Ti<sub>6</sub>MoIn [R-3m, No. 166] by r²SCAN -> magnetic moment 0.00 μB/atom
CaSiF6·2H2O [P21/c] by r²SCAN -> elastic stiffness constant C<sub>11</sub> 70.7 GPa, elastic stiffness constant C<sub>12</sub> 25.2 GPa, elastic stiffness constant C<sub>13</sub> 26.7 GPa, elastic stiffness constant C<sub>22</sub> 83.2 GPa, elastic stiffness constant C<sub>23</sub> 35.5 GPa, elastic stiffness constant C<sub>33</sub> 72.9 GPa
Ba<sub>2</sub>MgPtAu [P4/nmm, No. 129] by r²SCAN -> bare intraband plasma frequency ħω_p 3.09 eV, lowest principal unscreened plasma frequency 1.55 eV, lowest plasmon frequency 8.68 eV, localised surface plasmon Q factor (−ε<sub>1</sub>/ε<sub>2</sub>) for 633 nm light 0.00, solar-weighted absorptance of an optically thick sample 49 %, visible light transmittance of a 10 nm film 38 %
Ca<sub>2</sub>IrGa<sub>3</sub> [P6<sub>3</sub>/mmc, No. 194] by r²SCAN -> Im ε<sub>inter</sub> at ħω = 3 eV 12, Im ε<sub>inter</sub> at ħω = 5 eV 6.9
YAg<sub>6</sub>Al<sub>6</sub> [Immm, No. 71] by r²SCAN -> formation energy from the elements -0.18 eV atom⁻¹
arupite (Ni<sub>3</sub>(PO<sub>4</sub>)<sub>2</sub>·8H<sub>2</sub>O) by r2SCAN+U+rVV10 -> band gap pressure coefficient 13.1 meV/GPa, calculated bandgap volume deformation potential α<sub>V</sub> -0.70 eV, calculated volume deformation potential of the minimum direct band gap -0.70 eV, logarithmic volume derivative of the magnetic moment -0.01, bulk modulus (K) 53.4 GPa
RhIrGe<sub>2</sub> [P2<sub>1</sub>/m, No. 11] by r²SCAN -> ε<sub>1</sub> at 633 nm 8.6, imaginary part of the dielectric constant at a wavelength of 633 nm 16
BaPd<sub>4</sub>In<sub>6</sub> [I-42m, No. 121] by r²SCAN -> ħω_p 3.02 eV, RMS Fermi velocity 3.74 ×10⁵ m/s, ρ·λ 21.8 ×10⁻¹⁶ Ω m², minimum plasma frequency 2.85 eV, ω<sub>p</sub>,max 3.09 eV, product of bulk resistivity and mean free path (ρ<sub>0λ</sub>) along the optimal axis 20.8 ×10⁻¹⁶ Ω m²
MgZr<sub>4</sub>SnC<sub>2</sub> [P-6m2, No. 187] by r²SCAN -> CIELAB lightness L* 73, colour parameter a* 1, CIELAB yellow-blue coordinate b* 5, chroma in the CIE L*a*b* colour space 5
HfMn<sub>3</sub> [P3m1, No. 156] by r²SCAN (remark: metallic, and in good metals electrons carry most of the heat) -> ratio of bulk modulus to shear modulus 0.99, longitudinal speed of sound 4.60 km/s, shear wave velocity 3.01 km/s, average elastic wave velocity v<sub>m</sub> 3.30 km/s, θ<sub>Debye</sub> 394 K, lower limit of lattice thermal conductivity 0.95 W/m·K
ScFe<sub>2</sub>Al<sub>10</sub> [Cmcm, No. 63] by r²SCAN -> Im ε<sub>inter</sub> at ħω = 0.5 eV 36, Im ε<sub>inter</sub> at ħω = 0.75 eV 37, Im ε<sub>inter</sub> at ħω = 1 eV 38, Im ε<sub>inter</sub> at ħω = 1.25 eV 36, Im ε<sub>inter</sub> at ħω = 1.5 eV 42, Im ε<sub>inter</sub> at ħω = 2 eV 29
Ca<sub>6</sub>Ga<sub>2</sub>Bi [Immm, No. 71] by r²SCAN -> number of electrons outside the atoms per formula unit 0.39
Pr<sub>2</sub>ZnMnO<sub>6</sub> [C2/m, No. 12] by r2SCAN+U shifted to the HSE06 gap (remark: 4f levels left out) -> direct absorption onset at α = 1 μm⁻¹ 3.67 eV, calculated absorption onset relative to the band gap 0.20 eV, direct absorption onset at α = 10 μm⁻¹ 3.91 eV, direct optical absorption coefficient α at λ = 589 nm 0.00 per μm, ideal solar conversion efficiency of a 0.5 micron thick PV cell without phonon-assisted absorption 0.6 %
C36 TiCr<sub>2</sub> by r²SCAN -> incompressibility 212 GPa [measured: TiCr2 (C14, P63/mmc): bulk modulus 159 GPa]
LaCu2AsN [Cmcm] by r²SCAN -> modulus of the copper nuclear quadrupole coupling e²Qq/h 26.4 MHz, maximum copper nuclear quadrupole resonance (NQR) frequency 13.2 MHz, V<sub>zz</sub>(As) -9.56 ×10²¹ V/m², EFG asymmetry parameter η at the As site 0.60, modulus of the arsenic nuclear quadrupole coupling e²Qq/h 71.9 MHz, maximum arsenic nuclear quadrupole resonance (NQR) frequency 38.0 MHz
SrCoRhGe<sub>2</sub> [I-4m2, No. 119] by r²SCAN -> shear modulus 56.0 GPa, E 136 GPa, Poisson's ratio 0.21, crystallographic density D<sub>x</sub> 7.14 g/cm³, bulk modulus (K) 75.7 GPa, universal anisotropic index 0.69
GeSeCl<sub>2</sub> [Pnna, No. 52] by r2SCAN+rVV10 -> d<sub>NN</sub>(Ge–Cl) 2.14 angstrom, d<sub>NN</sub>(Ge–Se) 2.35 angstrom
Na3Ce2AcTe6 [C2/m] by r2SCAN+rVV10 -> V<sub>zz</sub>(Ac) 5.38 ×10²¹ V/m², EFG asymmetry parameter η at the Ac site 0.15
Ge7Si9 [P1] by r²SCAN -> ⟨q<sub>Bader</sub>⟩(Ge) -0.21 e, ⟨q<sub>Bader</sub>⟩(Si) 0.16 e
Gd2Co3Si5 [Ibam] by r²SCAN -> average volume per atom 14.9 Å³ per atom
Zr2MnPd [P4/mmm] by r²SCAN -> reflectance at 450 nm 48 %, reflectance at 550 nm 56 %, reflectance at 633 nm 59 %, reflectance at 650 nm 60 %
NaAg<sub>2</sub>CrBr<sub>6</sub> [R3, No. 146] by r2SCAN+U+rVV10 -> average volume per atom 26.0 Å³ per atom
SrIrPdAl<sub>5</sub> [Imm2, No. 44] by r²SCAN -> Sr 4d partial density of states at the Fermi level per eV per Sr atom 0.37, Ir 5d partial density of states at the Fermi level per eV per Ir atom 0.47, Pd 4d partial density of states at the Fermi level per eV per Pd atom 0.15, Al 3p partial density of states at the Fermi level per eV per Al atom 0.35
TlH<sub>2</sub>PO<sub>4</sub> [P-1, No. 2] by r²SCAN -> mean atoms-in-molecules (AIM) basin volume for Tl 31.2 Å³, mean atoms-in-molecules (AIM) basin volume for H 1.2 Å³, mean atoms-in-molecules (AIM) basin volume for P 2.9 Å³, mean atoms-in-molecules (AIM) basin volume for O 17.1 Å³
Ti6AgSb2 [P-62m] by r²SCAN -> magnetic moment 0.00 μB/atom
Zr<sub>6</sub>CoPt<sub>2</sub> [Amm2, No. 38] by r²SCAN -> number of electrons in occupied 4d states per Zr atom 3.1, DOS-weighted average of E − E<sub>F</sub> over occupied Zr 4d states -1.96 eV, number of electrons in occupied 3d states per Co atom 7.9, DOS-weighted average of E − E<sub>F</sub> over occupied Co 3d states -2.35 eV, number of electrons in occupied 5d states per Pt atom 8.8, DOS-weighted average of E − E<sub>F</sub> over occupied Pt 5d states -3.99 eV
HfPtAu [P4/mmm, No. 123] by r²SCAN -> nearest-neighbour Pt–Pt distance 2.82 angstrom, nearest-neighbour Au–Au distance 2.85 angstrom, d<sub>NN</sub>(Hf–Pt) 2.85 angstrom, d<sub>NN</sub>(Hf–Au) 2.86 angstrom
TiTa<sub>3</sub>C<sub>2</sub>As<sub>2</sub> [P3m1, No. 156] by r²SCAN -> elastic stiffness constant C<sub>11</sub> 369 GPa, elastic stiffness constant C<sub>12</sub> 117 GPa, elastic stiffness constant C<sub>13</sub> 154 GPa, elastic stiffness constant C<sub>33</sub> 391 GPa, elastic stiffness constant C<sub>44</sub> 183 GPa, elastic stiffness constant C<sub>14</sub> 3.2 GPa
Ba<sub>2</sub>Pt<sub>3</sub> [Cmce, No. 64] by r²SCAN -> bulk resistivity times mean free path along the axis where the product is largest 79.0 ×10⁻¹⁶ Ω m²
Sc<sub>2</sub>Mg [Cmcm, No. 63] by r²SCAN -> ε<sub>1</sub> at 633 nm -6.2, imaginary part of the dielectric constant at a wavelength of 633 nm 20
K2BaZn2Se4 [C2/m] by r2SCAN + SOC -> SOC-induced valence-band spin splitting 0.00 meV, VB spin-splitting coefficient α 0.00 eV Å, spin splitting Δ<sub>CB</sub> 0.00 meV, k-linear conduction-band spin-splitting coefficient 0.00 eV Å
Sc<sub>2</sub>Mg<sub>2</sub>Au<sub>3</sub> [R-3m, No. 166] by r²SCAN -> incompressibility 78 GPa